DFT results

PBEsol on HSE06 geometries gives C on Si's site next to interstitial H in 3C-SiC [F-43m] (3C polytype, charge 0, spin 1/2, about C3v symmetry, nucleus: Si with 4 C at 1.88 to 1.90 Å, 2.63 Å from the atom with the most spin, mean of 3 alike) a N↑ − N↓ in the atom's Voronoi cell of 0.026 electrons.

r²SCAN predicts that an O atom (bonded to 1 In and 3 Zn at 1.96 to 2.09 Å) in amorphous In-Zn-O with In:Zn = 1:2 (quenched sample no. 7, free of defects) (remark: such values missed their lab check; a learned potential made the glass) has a ¹⁷O quadrupolar coupling constant C_Q of -1.62 MHz and an EFG asymmetry parameter η of 0.80.

r2SCAN ΔSCF on r2SCAN+rVV10 geometries gives a C atom (bonded to 3 H and Si; one of 3 alike) of intact adsorbed SiMe3(NMe2) on clean (001) face of HfO2 in the monoclinic phase (θ = 0.95 nm⁻²) (remark: its lab check passed, but had no case like this; the surface is metastable, as it has a lower form; a bond of the surface opens) a C 1s core-level binding energy (CLBE, from the surface's pre-adsorption vacuum level, aligned to one measured peak) of 289.68 eV.

HSE predicts that F on N's site next to F on N's site in wurtzite GaN [P63mc] (charge +1, spin 1/2, about C1 symmetry, nucleus: F with 2 Ga at 1.88 to 2.11 Å, part of the defect, 2.91 Å from the atom with the most spin) (remark: this charge is never the stable one; in a test radical the isotropic part was over 25% off the all-electron value) has a ¹⁹F isotropic hyperfine interaction A_iso of 71.2 MHz and a ¹⁹F axial hyperfine parameter (A∥ − a_iso)/2 of 29.1 MHz.

HSE predicts that a nitrogen self-interstitial adjacent to aluminum-site boron in wurtzite aluminum nitride [P63mc, No. 186] (charge +2, spin 1/2, about Cs symmetry, nucleus: Al with 4 N at 1.85 to 1.90 Å, 2.6 Å from the atom with the most spin) has a quadrupole coupling constant CQ(²⁷Al) of 7.41 MHz, an EFG asymmetry parameter η of 0.04, a N↑ − N↓ in the atom's Voronoi cell of 0.004 electrons, a p-orbital spin population in the atom's PAW sphere of -0.001 electrons and a d contribution to the site's PAW-sphere spin magnetisation of 0.001 electrons.

GGA-PBEsol predicts that the 16-formula-unit cell of α-PbO2-phase TiO2 containing 1 Zn and 2 Ta in place of Ti atoms (relaxed to zero stress, lowest-energy configuration sampled) (remark: the same calculation in r2SCAN+rVV10 missed its lab check; the rutile cell can't hold a distortion that may lower it; these methods wrongly put other TiO2 phases below rutile; the α-PbO2-type cell's phonons weren't tested) has a ΔE_tot w.r.t. the rutile-type phase of -21.6 meV per formula unit.

rev-vdW-DF2 predicts that SiH4/NbSi2(10-12) (Si-terminated, Si precoverage 13.7 nm⁻²) (simulation cell of 1.53 nm² in the surface plane) (remark: the layer has a lower arrangement that the search missed) has a longest Si–H bond in the adsorbed species of 1.50 angstrom.

r2SCAN+rVV10 gives (001)-oriented polar orthorhombic Hf0.5Zr0.5O2 (space group Pca2_1) between short-circuited (110)-oriented molybdenum electrodes (8 cation planes thick, ordered alloy, bcc Mo strained to fit the film, abrupt single-domain model, polarization counted from cubic fluorite, with Mo in place of all the outermost cations and 1 O added for each outermost cation at its top interface) (remark: not checked against measurements; sensitive to spin) a ΔΦBn (mean of top and bottom interfaces, up minus down polarization) of -0.08 eV.

r2SCAN+rVV10 on r2SCAN geometries gives cleavage on the (010) plane of ZrO2 [P21/c] (baddeleyite structure, axes a < b < c, β = 99°, cut between atomic planes 0.08 Å apart, with O outermost on both sides) (remark: not checked against measurements) a rigid W_sep (both faces together, unrelaxed) of 6.28 J m-2 and a rigid-block cohesive strength estimated at the separation of maximum traction in r2SCAN of 43.8 GPa.

DD-r2SCAN gives interstitial hydrogen adjacent to oxygen-site sulfur in low quartz (silica) (net spin moment: 0 μB for charge +1, 1 μB for charge 0, metastable defect configuration for charge 0) (remark: a lower electronic state was found; one charge is never the lowest (negative U); one vibration describes it poorly; such values missed their lab check) a mean number of phonons emitted (Huang–Rhys factor) on relaxing in charge state +1 from the charge 0 geometry of 55, an effective phonon energy ħΩ in charge state +1, along the +1/0 configuration coordinate of 85 meV, a mean number of phonons emitted (Huang–Rhys factor) on relaxing in charge state 0 from the charge +1 geometry of 42, an effective phonon energy ħΩ in charge state 0, along the +1/0 configuration coordinate of 51 meV and a photoluminescence linewidth at 0 K for recombination of a valence-band hole with the defect in charge state 0 of 1.03 eV.

r²SCAN gives an O atom (bonded to 1 In and 2 Ga; 3.41 Å from the defect) at an O vacancy (charge 0; the missing O was bonded to 1 In, 2 Ga and 1 Zn; nearest metals In at 1.6 Å, Ga at 1.7 Å, Ga at 2.3 Å, Zn at 2.8 Å and Ga at 3.4 Å) in amorphous In-Ga-Zn oxide (In:Ga:Zn = 2:3:1) (remark: such values missed their lab check; a learned potential made the glass) a ¹⁷O quadrupolar coupling constant C_Q of 4.84 MHz and an EFG asymmetry parameter η of 0.63.

ωB97M-V//ωB97X-D3(BJ) predicts that the gas-phase oxidative addition Ir(C2H4)Cp + CH4 → IrH(C2H4)(CH3)Cp has a κ_Eck at 100 °C for the highest-lying TS of 1, a κ_Eck at 200 °C for the highest-lying TS of 1, a κ_Eck at 300 °C for the highest-lying TS of 1 and a κ_Eck at 400 °C for the highest-lying TS of 1.

ωB97X-D3(BJ) predicts that the reactant complex of the gas-phase oxidative addition RhCp + PH3 → RhH(PH2)Cp (triplet spin state) has an interatomic distance R(P-H) for the bond cleaved during the reaction of 1.41 angstrom, a phosphorus-hydrogen bond order from Mayer analysis for the bond that the reaction breaks of 0.94, a Rh-P internuclear distance for the bond formed in going from reactants to products of 2.25 angstrom, a Rh-P Mayer bond order (bond formed by the reaction) of 0.87, a Rh-H internuclear distance for the bond formed in going from reactants to products of 3.14 angstrom and a Rh-H Mayer bond order (bond formed by the reaction) of 0.00.

r2SCAN with half a core hole predicts that an O atom (of a hydroxyl; neighbours Zn at 1.89 Å (which has 4 O), Zn at 1.89 Å (4 O); H at 0.992 Å; 0.99 Å from the defect) at interstitial H (charge +1; as a hydroxyl; nearest metals Zn at 2.3 Å, Ga at 2.4 Å, Zn at 2.5 Å, Ga at 2.7 Å and Ga at 3.2 Å) in amorphous Ga-Zn oxide (Ga:Zn = 2:1) (remark: such values missed their lab check; a learned potential made the glass; includes a lasting rearrangement of the glass) has a shift in the O K-edge absorption threshold with respect to the same atom without the defect of 1.13 eV and a shift of the intensity-weighted mean energy of the O K-edge absorption vs. the same atom with the defect absent of 1.31 eV.

transition-state theory on RPBE//r2SCAN+rVV10 predicts that the reaction F* + H* → HF(g) (recombinative desorption) at two top atoms that face each other across a trough (Si-F and Ge-H) on H-terminated Si(110) except at the reaction site (1.25 nm² slab cell) (remark: r2SCAN+rVV10 missed its lab check on barriers; the saddle may be that of another motion) has a common logarithm of the reaction rate constant over the barrier (s⁻¹) at T = 400 °C of -5.8, a common logarithm of the reaction rate constant over the barrier (s⁻¹) at T = 600 °C of -1.3, a common logarithm of the reaction rate constant over the barrier (s⁻¹) at T = 800 °C of 1.6 and a common logarithm of the reaction rate constant over the barrier (s⁻¹) at T = 1000 °C of 3.5.

r2SCAN ΔSCF on r2SCAN+rVV10 geometries gives a Ta atom (bonded to 5 Cl, and to O of the surface) of intact adsorbed TaCl5 on bare MgO(100) (coverage 0.71 per nm²) (remark: not checked against measurements; a bond of the surface opens; less sure for a transition metal in a compound) an initial-state term of ΔEB(Ta 4f7/2) relative to Ta attached to 5 Cl in TaCl5 gas of -1.31 eV.